Simulation summary

According to r²SCAN ΔSCF on r²SCAN+rVV10 geometries, a surface Mo atom (bonded to O and 10 Mo, and to O of the adsorbate; 1.0 Å below the adsorbate-free surface's top heavy atom) beside reacted Hf(OtBu)4 (split into C12H27HfO3 (on O) and C4H9O (on Mo)) on Mo(110) with one threefold-site O atom per two top-layer Mo atoms (2×1 periodicity) (adsorbed at an areal density of 0.55/nm²) (remark: its lab check passed, but had no case like this; other products may be lower) has an EB(Mo 3d5/2) (EF = 0, calibrated to one experimental line) of 228.28 eV, a Mo 3d5/2 chemical shift referenced to the substrate's own Mo 3d5/2 line of 0.38 eV, an initial-state contribution to the substrate-referenced molybdenum 3d5/2 binding-energy shift of 0.56 eV and a final-state (screening) contribution to the Mo 3d5/2 binding energy shift from the substrate line of -0.18 eV.